Calculated properties

a free-standing (-101) film of 8 cation layers cut from monoclinic (P21/c) Hf0.5Zr0.5O2, Hf and Zr in alternate planes, with 4 H2O taken up on each face per 35 Å² cell by r2SCAN+rVV10 (remark: not checked against measurements) → spacing between cation layers 1 and 2 (counted from the surface, mean of both faces) 2.025 Å, spacing between cation layers 2 and 3 (counted from the surface, mean of both faces) 1.992 Å, spacing between cation layers 3 and 4 (counted from the surface, mean of both faces) 1.983 Å, spacing between cation layers 4 and 5 (counted from the surface, mean of both faces) 1.984 Å
freestanding HfO2 membrane with (110) faces and 6 cation layers, derived from the tetragonal P42/nmc polymorph, orientation given for a 3.6 × 3.6 × 5.2 Å bulk cell, top and bottom each with 2 × (O exchanged for 2 F) per 26 Å² by r2SCAN+rVV10 (remark: not checked against measurements; it may have no barrier to the lower form; only metastable) → spacing between cation layers 1 and 2 (counted from the surface, mean of both faces) 2.668 Å, spacing between cation layers 2 and 3 (counted from the surface, mean of both faces) 2.474 Å, spacing between cation layers 3 and 4 (counted from the surface, mean of both faces) 2.533 Å
antipolar o-ZrO2 (100) film (Pbca, freestanding, 5 cation layers thick), Miller indices referred to a 10.1 × 5.3 × 5.1 Å cell, clean surface by r2SCAN+rVV10 (remark: not checked against measurements; it may have no barrier to the lower form; only metastable) → spacing between cation layers 1 and 2 (counted from the face with the higher vacuum level) 2.282 Å, spacing between cation layers 2 and 3 (counted from the face with the higher vacuum level) 2.714 Å, spacing between cation layers 3 and 4 (counted from the face with the higher vacuum level) 2.531 Å, spacing between cation layers 4 and 5 (counted from the face with the higher vacuum level) 2.652 Å
a free-standing (010) film of 5 cation layers cut from brookite (Pbca) TiO2, indexed on a 9.2 × 5.4 × 5.1 Å cell, bare by r2SCAN+rVV10 (remark: not checked against measurements) → spacing between cation layers 1 and 2 (counted from the surface, mean of both faces) 2.693 Å, spacing between cation layers 2 and 3 (counted from the surface, mean of both faces) 2.722 Å
a free-standing (100) film of 9 cation layers cut from rock salt (Fm-3m) AlN, bare by r2SCAN+rVV10 (remark: not checked against measurements) → spacing between cation layers 1 and 2 (counted from the surface, mean of both faces) 1.981 Å, spacing between cation layers 2 and 3 (counted from the surface, mean of both faces) 2.024 Å, spacing between cation layers 3 and 4 (counted from the surface, mean of both faces) 2.015 Å, spacing between cation layers 4 and 5 (counted from the surface, mean of both faces) 2.016 Å